Calculated properties

compound  symmetry  case  theory  calculated smallest direct gap [eV]
SnSb2Te4  R-3m  sheet, 2 layers  rVV10  0.351
Mo2S3Te  Cm  sheet, 2 layers  HSE06@PBE  1.187
InScO<sub>3</sub>  #12  -  DFT (LDA)  2.874
W2S3Te  Pmc21  sheet, 2 layers  HSE03  1.120